| Compound | Symmetry | Case | Functional | Lowest zone-centre optic mode frequency (negative when imaginary) [1/cm] |
|---|---|---|---|---|
| ordered Ta0.25Nb0.75C | Pm-3m, #221 | - | SevenNet-0 (machine-learned potential) | 77.31 |
| cubic hafnium(IV) nitride | I-43d, #220 | -1.5% axial strain in the [110] direction | PET-MAD-S 1.6 (machine-learned potential) | 85.04 |
| CeNiAs | P63/mmc, #194 | - | DFT (PBEsol) | 33.86 |
| ZrMo2N | P4/nmm, #129 | - | PET-MAD-S 1.6 (machine-learned potential) | 97.16 |